Calculations on the hafnium zirconium niobium nitride HfZrNbN3 in P3m1, No. 156 with DFT (PBE) yield a volume of 11.6 Å³ per atom.
With DFT (PBEsol), we obtain for the barium copper tin oxide BaCuSnO4 in I4mm, No. 107 (at 8 GPa) a volume of 12.8 Å³ per atom.